DFT results

BuSH adsorbed on α-cristobalite SiO2(101) with 4.9 single silanols per nm², 0.61 intact molecules per nm²; RPBE-D3//r2SCAN+rVV10 (remark: the same calculation in r2SCAN+rVV10 missed its lab check); adsorption energy, negative when adsorption is favourable -0.64 eV
CO on fluorinated α-Al2O3(0001) with 15.3 bridging F/nm², 0.73 intact molecules per nm²; RPA+rSE@PBEsol//r2SCAN+rVV10 (remark: not checked against measurements); adsorption energy, negative when adsorption is favourable -0.09 eV
1,3-dimethylimidazol-2-ylidene adsorbed on Si(100)-(2×1), with one H on each dimer atom, 0.85 intact molecules per nm²; rev-vdW-DF2//r2SCAN+rVV10 (remark: not checked against measurements); adsorption energy, negative when adsorption is favourable -0.39 eV
atomic F adsorbed on hydroxylated monoclinic HfO2(-111), with 2.3 terminal OH, 2.3 bridging OH and 2.3 H2O per nm², coverage 0.76 per nm²; ωB97M-V//r2SCAN+rVV10 (remark: not checked against measurements); adsorption energy, negative when adsorption is favourable -2.28 eV; adsorption energy using one-half the total energy of free F2 as the zero -1.46 eV
atomic Cl on Si-precovered Mo(321) (16.2 Si/nm²), surface cell area 1.11 nm²; r2SCAN+rVV10//rev-vdW-DF2 (remark: the same calculation in rev-vdW-DF2 missed its lab check on clean surfaces; the surface itself rearranges); surface binding energy of the adsorbate, Eb (negative if bound) -3.39 eV; change in adsorbate binding energy from the clean surface (positive = weakened, negative = strengthened) 1.51 eV
BuOH adsorbed on bare Cu(111), 1.14 intact molecules per nm²; rev-vdW-DF2 (remark: the same calculation in r2SCAN+rVV10 missed its lab check); adsorption energy, negative when adsorption is favourable -0.65 eV
atomic hydrogen on the bare GaN(10-10) surface, adsorbate density 1.01 nm^-2; r2SCAN+rVV10 (remark: not checked against measurements); adsorption energy, negative when adsorption is favourable -3.08 eV; adsorption energy using one-half the total energy of free H2 as the zero -0.75 eV
MeOH adsorbed on Ru(0001), with a quarter layer of O in hcp hollows (2×2), 0.99 intact molecules per nm²; r2SCAN+rVV10 (remark: not checked against measurements); adsorption energy, negative when adsorption is favourable -1.16 eV
trisilylamine adsorbed on β-Si3N4(0001) with 6.0 NH2 and 6.0 NH per nm², 0.67 intact molecules per nm²; ωB97M-V//r2SCAN+rVV10 (remark: not checked against measurements); adsorption energy, negative when adsorption is favourable -0.55 eV
AlMe2Cl adsorbed on bare anatase TiO2(101), 0.86 intact molecules per nm²; RPA+rSE@PBEsol//r2SCAN+rVV10 (remark: not checked against measurements; counts from the monomer, though the vapour can be largely dimers); adsorption energy, negative when adsorption is favourable -2.36 eV